Computed values

When Sr2RhTaO6 [No. 87] is calculated with HSE06, the calculated least direct gap is 3.05 eV, the calculated band gap with spin-orbit coupling is 2.99 eV and the calculated least direct gap with spin-orbit coupling is 3.00 eV.

When ScHfZrIn [No. 129] is calculated with r2SCAN (remark: metallic, and in good metals electrons carry most of the heat), the bulk over shear modulus is 1.93, the longitudinal sound speed is 4.31 km/s, the transverse sound speed is 2.39 km/s, the mean sound speed is 2.66 km/s, the Debye temperature is 281 K and the minimum lattice thermal conductivity is 0.64 W/(m K).

When K7PaP4 [Pmn21] is calculated with r2SCAN+rVV10, the nearest neighbours (Pa–P) is 2.62 Å, the nearest neighbours (K–P) is 3.15 Å and the nearest neighbours (K–K) is 3.28 Å.

When SrNi(SO4)2 [No. 148] is calculated with r2SCAN+U, the other spins edge below the valence band top is 0.27 eV and the other spins edge above the conduction band bottom is 1.87 eV.

We ran HSE06 on Cs2InAmI6 [No. 225] and found that its calculated band gap is 0.0 eV.

We ran r2SCAN+rVV10 on Ba5LaSe6 [No. 12] and found that its resistivity times mean free path along worst axis is 57.4 ×10⁻¹⁶ Ω m².

When YMg5Ag2 [No. 71] is calculated with r2SCAN, the unscreened plasma energy of free electrons is 5.38 eV, the least unscreened plasma energy over polarisations is 5.14 eV, the lowest plasmon is 10.19 eV, the plasmonic quality −ε1/ε2 at 633 nm is 0.72, the sunlight absorbed by an opaque piece is 28 % and the daylight through a 10 nm film is 25 %.

When CsCoZrSe3 [No. 11] is calculated with r2SCAN+rVV10, the field gradient Vzz (Cs) is -9.26 ×10²¹ V/m², the field gradient's asymmetry (Cs) is 0.52, the quadrupole coupling size (Cs) is 0.768 MHz, the highest NQR line (Cs) is 0.160 MHz, the field gradient Vzz (Co) is 2.51 ×10²¹ V/m² and the field gradient's asymmetry (Co) is 0.11.

When Li2Mn3CrO8 [No. 12] is calculated with r2SCAN+U, the effective density of valence states at 300 K is 8.4e+19 per cm³, the distance to the next valence band of its spin is 1.78 eV and the distance to the valence top of the other spin is 0.79 eV.

When NaBiSeS [No. 160] is calculated with r2SCAN+rVV10 shifted to the HSE06 gap, the refractive index at long wavelengths is 3.03, the electronic permittivity is 9.16, the refractive index at 589 nm is 3.51, the birefringence at long wavelengths is 0.242, the birefringence at 589 nm is 0.367 and the onset of direct absorption at 1 per μm is 2.36 eV.

When C8H12CdN8O4 [P21/c] is calculated with r2SCAN+rVV10, the energy above hull is 205 meV/atom, the cohesive energy is 4.57 eV/atom and the density is 2.10 g/cm³.

When BiF4 [No. 141] is calculated with r2SCAN, the mean Bader basin volume (Bi) is 13.2 Å³ and the mean Bader basin volume (F) is 14.5 Å³.